a mean-field microkinetic model on RPBE//rev-vdW-DF2 (worse than guessing on published processes) predicts that thermal ALD of Rh on Rh(111) from Rh(CH2CHCHCH2)Cp, then N2O (doses: 10 Pa for 2 s then 100 Pa for 10 s, with 5 s purges) (remark: this model missed its lab check; the precursor already loosens a ligand as it lands; the model has no sink for the precursor's carbon, so any that stays limits growth; self-limited growth) has a net Rh growth per cycle (400 °C) of 1.0 atoms/nm².